{"formula": "TaVSi2As2", "sg": "P4mm", "case": "+3.6% biaxial strain in the (110) plane", "xc": "PBEsol", "density of states N(E) averaged over approximately E_F ± 0.2 eV [states/eV per atom]": 0.272, "E_strained − E_unstrained [meV/atom]": 44.10, "direction-averaged in-plane stress σ_ip (positive for tension) [GPa]": 12.11}
{"formula": "trigonal PbGe3C2", "sg": "P3m1, No. 156", "xc": "SCAN", "remark": "doubtful", "density of states N(E) averaged over approximately E_F ± 0.2 eV [states/eV per atom]": 0.109}
{"formula": "orthorhombic VWNi8", "sg": "Pmmm, No. 47", "xc": "r2SCAN", "density of states N(E) averaged over approximately E_F ± 0.2 eV [states/eV per atom]": 1.377}
{"formula": "hexagonal SrPd2In", "sg": "P63/mmc, No. 194", "xc": "r2SCAN", "density of states N(E) averaged over approximately E_F ± 0.2 eV [states/eV per atom]": 0.462}
{"formula": "rhombohedral Co3Ga2In2", "sg": "R-3m, No. 166", "case": "(10-10) in-plane biaxial strain of +1.5%", "xc": "N12", "density of states N(E) averaged over approximately E_F ± 0.2 eV [states/eV per atom]": 0.879}
{"formula": "tetragonal SrNi2Ga2", "sg": "I4/mmm, No. 139", "xc": "PBEsol", "density of states N(E) averaged over approximately E_F ± 0.2 eV [states/eV per atom]": 0.727, "G_H [GPa]": 19.48, "Hill-averaged Young's modulus [GPa]": 53.33, "elastic constant C11 [GPa]": 104.8, "elastic constant C12 [GPa]": 33.60, "elastic constant C13 [GPa]": 62.45}
{"formula": "orthorhombic TaTiCo6", "sg": "Pmm2, No. 25", "xc": "PBEsol", "density of states N(E) averaged over approximately E_F ± 0.2 eV [states/eV per atom]": 1.149, "near-E_F spin polarization [%]": -46.71, "G_H [GPa]": 94.79, "Hill-averaged Young's modulus [GPa]": 250.4, "largest atomic spin magnetic moment [μ_B]": 0.981, "Poisson's ratio (Hill)": 0.321}
{"formula": "monoclinic NiAl2", "sg": "C2/m, No. 12", "case": "(100) in-plane biaxial strain of -1.5%", "xc": "rSCAN", "density of states N(E) averaged over approximately E_F ± 0.2 eV [states/eV per atom]": 0.399}
{"formula": "Au2PdIn", "sg": "I4/mmm", "xc": "HSE06", "density of states N(E) averaged over approximately E_F ± 0.2 eV [states/eV per atom]": 0.291, "average v_F [10⁵ m/s]": 12.43, "G_H [GPa]": 23.80, "Hill-averaged Young's modulus [GPa]": 67.34, "elastic constant C11 [GPa]": 164.4, "elastic constant C12 [GPa]": 151.3}
{"formula": "hexagonal La2N", "sg": "P63mc, No. 186", "xc": "OFR2", "density of states N(E) averaged over approximately E_F ± 0.2 eV [states/eV per atom]": 0.974}
{"formula": "tetragonal LaTa2Sn2", "sg": "I4/mmm, No. 139", "xc": "PBEsol", "density of states N(E) averaged over approximately E_F ± 0.2 eV [states/eV per atom]": 0.383}
{"formula": "RhPd2Pt2", "sg": "C2/m", "case": "on the lattice of RhNi2Pt2", "xc": "SCAN+rVV10", "density of states N(E) averaged over approximately E_F ± 0.2 eV [states/eV per atom]": 1.471}